DFT (LDA) run on FePd(11-20) (space group No. 166), 9.3 Å thick film finished: work function Φ = 4.45 eV
r²SCAN+D3(BJ) run on InGaO2, Cd substituting for In in a sheet, 25% Cd (remark: doubtful) finished: work function Φ = 4.08 eV
DFT (PBE) run on CoMnNiPd(110) (space group No. 25), 6.5 Å thick film finished: work function Φ = 4.69 eV
DFT (PBE) run on Te, (0001) film, approximately 8 Å thick finished: work function Φ = 4.90 eV